Calculated properties

We ran DD-RSH-CAM on Al on Sb's site in orthorhombic Sb2Se3 (Pnma) (on the 4c site with 5 Se neighbours at a mean 2.84 Å) and found that its distance from the Al atom to its nearest neighbour, Se (charge 0) is 2.37 Å and its displacement of the Al atom from the lattice site (charge 0) is 0.63 Å. We ran DD-RSH-CAM on Al on the Bi site in α-bismuth(III) selenide and found that its distance from the Al atom to its nearest neighbour, Se (charge 0) is 2.56 Å and its displacement of the Al atom from the lattice site (charge 0) is 0.23 Å.